Computed values

Y2CaTe3 (space group #71) by DFT (r2SCAN) → polarization-dependent reflectance difference (555 nm) 2 points
TiYO3 (space group #1), double counting: following, bands: r2scan, kelvin: 600, wavelength: 633 by r²SCAN+DMFT at 600 K with no U on the anions, paramagnetic, at long wavelengths → long-wavelength index of refraction from dynamical mean-field theory 2.79
Au4Pt2ThRa2 (space group #164) by DFT (r2SCAN) → magnetic moment per atom 0.00 Bohr magnetons per atom
ZnSi2As2 (space group #141) by r²SCAN+rVV10 → density 4.28 g/cm^3, formation energy ΔEcp relative to the most competing phases 48 meV atom⁻¹, E_coh per atom 3.65 eV per atom, DOS at the Fermi level 0.01 per eV per atom
Ga2HgO4 (space group #62) by DFT (r2SCAN) → mean atomic volume 11.8 Å³/atom
YCa4AsS4 (space group #71), (150)-oriented surface by r²SCAN+rVV10 → VBM depth below vacuum 3.94 eV
VTiO3 (space group #161) by r²SCAN+U with independent particles and r²SCAN+U's gap → polarization anisotropy of the absorption onset 0.00 eV, high-frequency dielectric constant ε∞ in the independent-particle approximation 10.74, absorption coefficient at 589 nm 47.89 per μm, photovoltaic efficiency limit for an absorber thickness of 30 nm 14.0 %
PbAs2Te4 (space group P21/m) by r²SCAN+rVV10 → modulus of elasticity in shear 15 GPa, elastic modulus 38 GPa
epsilon-Cu3Sb by DFT (r2SCAN) → density 8.88 g/cm^3, formation energy ΔEcp relative to the most competing phases 101 meV atom⁻¹, E_coh per atom 3.46 eV per atom, DOS at the Fermi level 0.26 per eV per atom
Bi2O2Te (space group #139) by DFT (r2SCAN) → modulus of elasticity in shear 35 GPa, elastic modulus 92 GPa
MgMn2O4 (space group Pbcm) by r²SCAN+U → magnetic moment per atom 0.00 Bohr magnetons per atom; vs experiment: MgMn2O4 (phase not stated): saturation moment per atom 0.029 μB (4.2 K, approximate)
P2Se3 (space group #14) by r²SCAN+rVV10 → heat of formation -0.07 eV per atom
Al9Mg5YC10 (space group #8) by r²SCANh → mean atomic volume 11.8 Å³/atom
La2Ba3Ge2Se4 (space group #160) by r²SCAN+rVV10 → incompressibility 52 GPa
VGaO4 (space group #63) by hybrid DFT (HSE06) → calculated direct gap Eg^dir 4.84 eV
Pd2PoTe (space group #187) by r²SCAN with the coupling to phonons → linear specific heat coefficient at the r2SCAN level 9.04 mJ/(mol K²)
SnHfSe4 (space group #91) by DFT (r2SCAN) → density 6.31 g/cm^3, formation energy ΔEcp relative to the most competing phases 55 meV atom⁻¹, E_coh per atom 4.22 eV per atom
TiMnGeO5 (space group #2), (01-2)-oriented surface by r²SCAN+U → surface energy σ 0.91 J/m^2
HgCd2PoTe2 (space group P3m1), (01-14) surface by r²SCAN+rVV10 → surface energy σ 0.31 J/m^2
Sr3CuO5 (space group P2/m) by r²SCAN+U → heat of formation -2.29 eV per atom
VMg4O5 (space group #139), temperature: 300 by Boltzmann equation in PET-OMat, on a structure that the potential relaxed and DFT didn't → direction-averaged lattice thermal conductivity at 300 K from the phonon BTE with a machine-learning interatomic potential 22.51 W/(m K), κph at 300 K along the most thermally conductive direction, from the BTE using a machine learning potential (MLP) 24.15 W/(m K), lowest principal lattice thermal conductivity (LTC) at 300 K from a phonon BTE calculation with a machine learning potential (MLP) 19.22 W/(m K), ratio of largest to smallest principal lattice thermal conductivity at 300 K from the phonon Boltzmann equation with a machine-learnt potential 1.26, average isotopically pure lattice thermal conductivity at 300 K (BTE, machine-learning potential) 23.52 W/(m K), MLIP-BTE average phonon linewidth normalized by frequency at 300 K 1.08 %
Ni3Sb (space group Pmmn) by DFT (PBEsol) → incompressibility 195 GPa
SnCuY3S7 (space group #173) by DFT (r2SCAN) → magnetic moment per atom 0.00 Bohr magnetons per atom
Li3O4 (space group #187) by DFT (r2SCAN) (remark: the magnetic order is undecided) → magnetic moment per atom 0.14 Bohr magnetons per atom